{"formula": "RuCoNi2Si8", "sg": "R-3m", "case": "at 3 GPa", "xc": "HISS", "calculated energy gap [eV]": 0.00}
{"formula": "α-Zn₂V₂O₇", "xc": "hybrid DFT (HSE06)", "calculated minimum direct energy gap [eV]": 4.149, "directionally averaged hole effective mass (harmonic mean) [m_e]": 2.028}